## pair of neutral F and Nb atoms in vacuum, pair energy minus the sum of the isolated-atom energies, lowest state found
scalar-relativistic LDA results
remark: not checked against measurements
two-body interaction energy at 0.5 Å separation: 748.1 eV
two-body interaction energy at 0.6 Å separation: 419.7 eV
two-body interaction energy at 0.7 Å separation: 233.0 eV
two-body interaction energy at 0.8 Å separation: 130.6 eV
two-body interaction energy at 0.9 Å separation: 74.50 eV
two-body interaction energy at 1 Å separation: 42.67 eV

## pair of neutral As and Ta atoms in vacuum, pair energy minus the sum of the isolated-atom energies, lowest state found
scalar-relativistic Hartree-Fock results
remark: not checked against measurements; lacks spin-orbit coupling, which matters here
two-body interaction energy at 1 Å separation: 189.5 eV
two-body interaction energy at 1.1 Å separation: 122.0 eV
two-body interaction energy at 1.2 Å separation: 79.21 eV
two-body interaction energy at 1.3 Å separation: 51.60 eV
two-body interaction energy at 1.4 Å separation: 33.77 eV
two-body interaction energy at 1.5 Å separation: 22.12 eV